Simulation summary

Ca2ScRuO6 [P21/c]
functional: DFT-r2SCAN
Sc 3d orbital occupancy per atom: 1.3
scandium 3d band centre (filled states only, valence band top at zero): -3.25 eV
Ru 4d orbital occupancy per atom: 5.5
ruthenium 4d band centre (filled states only, valence band top at zero): -4.32 eV
O 2p orbital occupancy per atom: 5.1
oxygen 2p band centre (filled states only, valence band top at zero): -2.75 eV

ZnCrF6 [R-3]
functional: r²SCAN+U
Zn 3d orbital occupancy per atom: 9.9
zinc 3d band centre (filled states only, valence band top at zero): -3.30 eV
Cr 3d orbital occupancy per atom: 3.6
chromium 3d band centre (filled states only, valence band top at zero): -3.28 eV
F 2p orbital occupancy per atom: 5.6
fluorine 2p band centre (filled states only, valence band top at zero): -3.20 eV

SrLa5Sb6 [C2/m]
functional: r²SCAN+rVV10
La 5d orbital occupancy per atom: 2.0
La 4f orbital occupancy per atom: 0.1
occupied La 4f band center relative to the Fermi level: -0.69 eV
Sb 5s orbital occupancy per atom: 1.6
occupied Sb 5s band center relative to the Fermi level: -8.00 eV
Sb 5p orbital occupancy per atom: 4.0

KSnSb [P63mc]
functional: r²SCAN+rVV10
K 3p orbital occupancy per atom: 6.0
potassium 3p band centre (filled states only, valence band top at zero): -15.16 eV
Sn 5s orbital occupancy per atom: 1.6
tin 5s band centre (filled states only, valence band top at zero): -6.99 eV
Sn 5p orbital occupancy per atom: 2.6
tin 5p band centre (filled states only, valence band top at zero): -2.57 eV